Calculated properties

| Crystal | Symmetry | Case | Theory | Surface formation energy [J/m2] |
|---|---|---|---|---|
| Co₂Ag₃Al₃(010) | No. 8 | 5.7 Å thin film | PBEsol | 1.53 |
| MnAgAl₂(110) | No. 123 | 7.9 Å thin film | r2SCAN | 1.38 |